{"formula": "amorphous indium gallium zinc oxide with an atomic ratio of In:Ga:Zn = 2:3:1", "case": "O atom (bonded to 1 In and 3 Ga at 1.88 to 2.40 Å), defect-free, quenched sample 3", "xc": "r2SCAN", "remark": "such values missed their lab check; a learned potential made the glass", "quadrupole coupling C_Q of ¹⁷O [MHz]": 3.25, "field-gradient asymmetry η": 0.57}